Compound & Symmetry & Functional & Result \\
\hline
Al5ScN6 & P-4m2 & GGA-PBEsol & mean electron effective mass 0.50 electron masses \\
AlAuZr & P-6m2 & rev-vdW-DF2 & density of states within about 0.2 eV of the Fermi level 0.623 states/eV per atom; mean Fermi velocity 4.009 10⁵ m/s \\